Computed values

Ir2OsFeMn (I4mm) | r²SCAN | V/N 13.5 Å^3/atom
ordered Mg0.5Zn0.5O (I41/amd) | r2SCAN+rVV10 | incompressibility 183 GPa
Mo3AlSi2ON8H3 (Cm), (1 1 -1) facet | r2SCAN+D4 (remark: may be polar) | surface energy 2.57 J m⁻²
CaAl2O4 (P21/m) | HSE | magnetization M 0.00 Bohr magnetons per atom
Ti2HfBa3N6 (C2/m), (0 0 1) facet | RPBE (remark: on (001), C next to Ba, H to N) | dissociative chemisorption energy of CH4 with fragments on neighbouring sites at the RPBE level 0.28 eV
NaSbTe2 (Fd-3m) | r²SCAN | optical permittivity ε_opt 13.98
SrBeSi (P63/mmc), compare: mixture | RPBE | RPBE equilibrium volume 22.17 Å^3/atom | RPBE formation energy -0.249 eV atom⁻¹
Ta16Al7BeO48 (Cmmm) | r²SCAN | magnetization M 0.01 Bohr magnetons per atom
cubic SnBaO3 (Pm-3m) | DD-r2SCANH with spin-orbit coupling | DD-r2SCANH minimum direct gap minus fundamental gap 0.38 eV
Zn8P2SeS3Br2 (P-4) | derived from HSE06, and from the study of doping limits (r2SCAN, against HSE06's band edges) | energy difference between the n-type and p-type doping limits 0.55 eV
Ru2CaGe2 (Fddd) | r²SCAN | formation energy -0.52 eV atom⁻¹
Ti4Ta2InC4Sb2 (P3m1), no spin | r²SCAN | formation energy -0.73 eV atom⁻¹